Computed values

PBEsol on r²SCAN geometries gives Cr impurity in ZrC (zirconium monocarbide) (Fm-3m, No. 225) (element-rich limits at μ<sub>i</sub> = μ<sub>i</sub>(pure element) or where a vacancy formation energy reaches zero, other compounds neglected) (remark: the same calculation in r2SCAN missed its lab check; this route is in doubt) an equilibrium activation energy for diffusion by the Zr vacancy mechanism, relative to its most stable site (Zr-rich limit) of 11.02 eV and an equilibrium activation energy Q for diffusion via Zr vacancies in the C-rich limit, measured from its lowest-energy site of 10.05 eV.